With r2SCAN's bands fitted to HSE06's (with spin-orbit coupling), we obtain for trigonal Mo₂SeS₃ in #156 a band gap of the bands used, in HSE06 with spin-orbit coupling of 1.16 eV.
Calculations on hexagonal Ba₃BiBO₃ in #194 with r2SCAN's bands fitted to HSE06's (with spin-orbit coupling) yield a band gap of the bands used, in HSE06 with spin-orbit coupling of 1.92 eV.
Calculations on kesterite copper zinc germanium sulfide (temperature: 600, bands: hse06, carriers: electrons, doping: 19) with r2SCAN's bands fitted to HSE06's (with spin-orbit coupling) yield a band gap of the bands used, in HSE06 with spin-orbit coupling of 2.00 eV.
With r2SCAN's bands fitted to HSE06's (with spin-orbit coupling), we obtain for tetragonal CaCu₂O₄ in #88 a band gap of the bands used, in HSE06 with spin-orbit coupling of 2.25 eV.
With r2SCAN's bands fitted to HSE06's (with spin-orbit coupling), we obtain for Cu2InGaSeS3 in P1 a band gap of the bands used, in HSE06 with spin-orbit coupling of 1.50 eV.
Calculations on CdInSbTe in R3m with r2SCAN's bands fitted to HSE06's (with spin-orbit coupling) yield a band gap of the bands used, in HSE06 with spin-orbit coupling of 0.73 eV.
Calculations on tetragonal RhTaO₄ in #109 with r2SCAN's bands fitted to HSE06's (with spin-orbit coupling) yield a band gap of the bands used, in HSE06 with spin-orbit coupling of 2.71 eV.
With r2SCAN's bands fitted to HSE06's (with spin-orbit coupling), we obtain for tetragonal Cd₂TeSe in #115 a band gap of the bands used, in HSE06 with spin-orbit coupling of 1.11 eV.
With r2SCAN's bands fitted to HSE06's (with spin-orbit coupling), we obtain for rhombohedral CdGaSbS in #160 a band gap of the bands used, in HSE06 with spin-orbit coupling of 0.74 eV.
Calculations on monoclinic InSe₂ in #12 with r2SCAN's bands fitted to HSE06's (with spin-orbit coupling) yield a band gap of the bands used, in HSE06 with spin-orbit coupling of 0.87 eV.
With r2SCAN's bands fitted to HSE06's (with spin-orbit coupling), we obtain for orthorhombic Ba₃In₂Te₂S₄ in #44 (temperature: 900, bands: hse06, carriers: holes, doping: 19) a band gap of the bands used, in HSE06 with spin-orbit coupling of 2.20 eV.
With r2SCAN's bands fitted to HSE06's (with spin-orbit coupling), we obtain for tetragonal Al₂SbSe₄ in #126 a band gap of the bands used, in HSE06 with spin-orbit coupling of 2.54 eV.
With r2SCAN's bands fitted to HSE06's (with spin-orbit coupling), we obtain for orthorhombic Zn₃Te₂Se in #44 (temperature: 900, bands: hse06, carriers: holes, doping: 19) a band gap of the bands used, in HSE06 with spin-orbit coupling of 1.91 eV.
Calculations on SrBi2Te4 in R-3m with r2SCAN's bands fitted to HSE06's (with spin-orbit coupling) yield a band gap of the bands used, in HSE06 with spin-orbit coupling of 0.33 eV.
Calculations on ilmenite NaBiO3 in R-3 with r2SCAN's bands fitted to HSE06's (with spin-orbit coupling) yield a band gap of the bands used, in HSE06 with spin-orbit coupling of 2.66 eV.
With r2SCAN's bands fitted to HSE06's (with spin-orbit coupling), we obtain for kesterite Ag₂ZnGeS₄ in #82 a band gap of the bands used, in HSE06 with spin-orbit coupling of 2.16 eV.